Simulation summary

[r²SCAN] Ba2Mg6Ge3 [P31m], neutral Mg vacancy (10-fold site), 33-atom cell: electronic density of states near the Fermi level (within about 0.4 eV) = 0.356 states/eV per atom
[r²SCAN] AuCu2AlS4 [I-42m], Cd substituting for Al, 1 in 4: electronic density of states near the Fermi level (within about 0.4 eV) = 0.613 states/eV per atom
[r²SCAN] Al2NbV [P4/mmm, tetragonal]: electronic density of states near the Fermi level (within about 0.4 eV) = 0.618 states/eV per atom
[r²SCAN] CsHf2KTe4 [Pm, monoclinic]: electronic density of states near the Fermi level (within about 0.4 eV) = 0.479 states/eV per atom, energy of mixing ΔE_mix (reference states: KHfTe2 and CsHfTe2, both in space group R3m) = 12.60 meV per atom
[r²SCAN] Au8In [C2/m, monoclinic], neutral C_i defect, supercell of 27 atoms: electronic density of states near the Fermi level (within about 0.4 eV) = 0.280 states/eV per atom
[r²SCAN] Nb13W3 [Amm2, orthorhombic], neutral Va_Nb defect (site 6 of 7), supercell of 32 atoms: electronic density of states near the Fermi level (within about 0.4 eV) = 1.076 states/eV per atom
[PBEsol] GeHf [Fm-3m, cubic]: electronic density of states near the Fermi level (within about 0.4 eV) = 0.264 states/eV per atom
[r²SCAN] PtY2 [Pnma, orthorhombic]: electronic density of states near the Fermi level (within about 0.4 eV) = 0.893 states/eV per atom